Computed values

RbMnScSe₃ (Cmcm) was studied in r²SCAN + SOC, where its MAE/V equals 0.15 MJ/m³ and its magneto-crystalline anisotropy energy E_MCA equals 0.15 meV per magnetic atom.

Hf3Ag2In2 (C2/m) was studied in r2SCAN meta-GGA, where its worst-axis resistivity scaling figure of merit ρ0 × λ equals 28.1 ×10⁻¹⁶ Ω m².